Calculated properties

bare tetragonal SrTiO3(001), TiO2-ended, ordered monolayer of the amine C6H7N (R-NH2 → RNH2*, R = phenyl); BEEF-vdW on rev-vdW-DF2 geometries (remark: not checked against measurements; a small difference, which magnifies errors); ΔE per added molecule (2.20 → 3.30 molecules/nm², ΔE < 0 favorable): -0.8 eV
adsorbate-free Cu(100) surface, ordered monolayer of the phosphonic acid C11H23O3P (R-PO(OH)2 → RPO3H* + ½ H2, R = undec-10-enyl); r2SCAN+rVV10 on rev-vdW-DF2 geometries (remark: not checked against measurements; a small difference, which magnifies errors); ΔE per added molecule (3.94 → 4.51 molecules/nm², ΔE < 0 favorable): -3.6 eV
adsorbate-free Al(111) surface, ordered monolayer of the alcohol C12H26O (R-OH → RO* + ½ H2, R = dodecyl); optB88-vdW on rev-vdW-DF2 geometries (remark: not checked against measurements; a thicker slab binds a little more weakly; a small difference, which magnifies errors); ΔE per added molecule (3.63 → 4.15 molecules/nm², ΔE < 0 favorable): -3.3 eV; ΔE per added molecule (4.15 → 4.84 molecules/nm², ΔE < 0 favorable): -1.4 eV
unmodified TiC (100) surface, ordered monolayer of the thiol C6H6S (R-SH → RS* + ½ H2, R = phenyl); BEEF-vdW on rev-vdW-DF2 geometries (remark: not checked against measurements; a small difference, which magnifies errors); ΔE per added molecule (3.06 → 3.57 molecules/nm², ΔE < 0 favorable): -0.3 eV; ΔE per added molecule (3.57 → 4.29 molecules/nm², ΔE < 0 favorable): 0.4 eV
clean rutile SnO$_{2}$(110) slab, ordered monolayer of the alcohol C4H10O (R-OH → RO* + H*, R = butyl, H* on a surface anion); r2SCAN+rVV10 on rev-vdW-DF2 geometries (remark: not checked against measurements; sensitive to the slab's thickness; a small difference, which magnifies errors); ΔE per added molecule (2.33 → 3.11 molecules/nm², ΔE < 0 favorable): -1.6 eV
adsorbate-free Rh(111) surface, ordered monolayer of the phosphonic acid C11H25O3P (R-PO(OH)2 → RPO3H* + ½ H2, R = undecyl); BEEF-vdW on rev-vdW-DF2 geometries (remark: not checked against measurements; a small difference, which magnifies errors); ΔE per added molecule (3.22 → 4.02 molecules/nm², ΔE < 0 favorable): -1.5 eV; ΔE per added molecule (4.02 → 4.60 molecules/nm², ΔE < 0 favorable): -1.5 eV
adsorbate-free Ni(111) surface, ordered monolayer of the phosphonic acid C11H25O4P (R-PO(OH)2 → RPO3H* + ½ H2, R = 11-hydroxyundecyl); BEEF-vdW on rev-vdW-DF2 geometries (remark: not checked against measurements; a small difference, which magnifies errors); ΔE per added molecule (3.21 → 3.85 molecules/nm², ΔE < 0 favorable): 0.5 eV; ΔE per added molecule (3.85 → 4.81 molecules/nm², ΔE < 0 favorable): -3.7 eV
adsorbate-free Pd(111) surface, ordered monolayer of the amine C10H6F17N (R-NH2 → RNH2*, R = 1H,1H,2H,2H-perfluorodecyl); r2SCAN+rVV10 on rev-vdW-DF2 geometries (remark: not checked against measurements; r2SCAN+rVV10's magnetism here may be an artefact; a small difference, which magnifies errors); ΔE per added molecule (2.54 → 3.05 molecules/nm², ΔE < 0 favorable): -1.7 eV; ΔE per added molecule (3.05 → 3.81 molecules/nm², ΔE < 0 favorable): -1.8 eV
unmodified NiAl (110) surface, ordered monolayer of the thiol C11H22S (R-SH → RS* + ½ H2, R = undec-10-enyl); BEEF-vdW on rev-vdW-DF2 geometries (remark: not checked against measurements; a small difference, which magnifies errors); ΔE per added molecule (3.46 → 4.33 molecules/nm², ΔE < 0 favorable): -1.0 eV
bare GaN(10-10), ordered monolayer of the thiol C12H10S (R-SH → RS* + H*, R = biphenyl-4-yl, H* on a surface anion); BEEF-vdW on rev-vdW-DF2 geometries (remark: not checked against measurements; a small difference, which magnifies errors); ΔE per added molecule (2.43 → 3.04 molecules/nm², ΔE < 0 favorable): -3.3 eV; ΔE per added molecule (3.04 → 4.06 molecules/nm², ΔE < 0 favorable): -2.5 eV
bare θ-TaN(0001), ending in Ta, ordered monolayer of the phosphonic acid C8H19O3P (R-PO(OH)2 → RPO3H* + ½ H2, R = octyl); rev-vdW-DF2 (remark: not checked against measurements; the uncoated surface has a lower, rebuilt form; a small difference, which magnifies errors; at one density or more, a head's P has sunk onto the metal, so it's no plain phosphonate; at one density or more, a packing that reacted further is lower, so the layer may not last; at one density or more, a proton has passed between the heads, so the equation gives their average form); ΔE per added molecule (3.36 → 3.84 molecules/nm², ΔE < 0 favorable): -7.0 eV; ΔE per added molecule (3.84 → 4.48 molecules/nm², ΔE < 0 favorable): -2.3 eV
bare Au(111), ordered monolayer of the phosphonic acid C10H6F17O3P (R-PO(OH)2 → RPO3* + H2, R = 1H,1H,2H,2H-perfluorodecyl); r2SCAN+rVV10 on rev-vdW-DF2 geometries (remark: not checked against measurements; without the herringbone reconstruction; a small difference, which magnifies errors); ΔE per added molecule (2.29 → 2.75 molecules/nm², ΔE < 0 favorable): -0.1 eV; ΔE per added molecule (2.75 → 3.43 molecules/nm², ΔE < 0 favorable): 0.4 eV
clean β-Ga$_{2}$O$_{3}$(010) slab, ordered monolayer of the sulfonic acid C10H5F17O3S (R-SO3H → RSO3* + H*, R = 1H,1H,2H,2H-perfluorodecyl, H* on a surface anion); rev-vdW-DF2 (remark: not checked against measurements; the uncoated surface has a lower, rebuilt form; a small difference, which magnifies errors); ΔE per added molecule (1.46 → 2.91 molecules/nm², ΔE < 0 favorable): -2.9 eV
bare rutile TiO2(110), ordered monolayer of the thiol C12H23F3S (R-SH → RS* + H*, R = 12,12,12-trifluorododecyl, H* on a surface anion); r2SCAN+rVV10 on rev-vdW-DF2 geometries (remark: not checked against measurements; sensitive to the slab's thickness; a small difference, which magnifies errors); ΔE per added molecule (2.61 → 3.49 molecules/nm², ΔE < 0 favorable): -1.5 eV
unmodified MgO (100) surface, ordered monolayer of the phosphonic acid C4H11O3P (R-PO(OH)2 → RPO3H* + H*, R = butyl, H* on a surface anion); rev-vdW-DF2 (remark: not checked against measurements; a small difference, which magnifies errors; at one density or more, protons moved, so the layer isn't quite the equation's product; at one density or more, the molecules pull a cation off the surface, and may etch it); ΔE per added molecule (3.79 → 4.55 molecules/nm², ΔE < 0 favorable): -4.7 eV
adsorbate-free W(110) surface, ordered monolayer of the carboxylic acid C11H5F17O2 (R-COOH → RCOO* + ½ H2, R = 1H,1H,2H,2H-perfluorodecyl); BEEF-vdW on rev-vdW-DF2 geometries (remark: not checked against measurements; a small difference, which magnifies errors; at one density or more, a carboxylate has bent over, and binds through its carbon too); ΔE per added molecule (2.36 → 2.83 molecules/nm², ΔE < 0 favorable): -2.6 eV; ΔE per added molecule (2.83 → 3.54 molecules/nm², ΔE < 0 favorable): -3.1 eV